Calculated properties

With DFT (r2SCAN), we obtain for AlZr₇ (space group Fm3̄m, cubic) an energy of formation of -0.05 eV per atom. With PBEsol, for the best-conducting or the mean polarisation, we obtain for Ti₇Mg₁₄O₁₂N₉ (space group P3̄m1, trigonal) (wavelength: 555, thickness: 200) (remark: above a zero of ε1 at 1.50 eV that is too damped to count) an energy of the lowest plasmon for the best-conducting or the mean polarisation of 16.85 eV.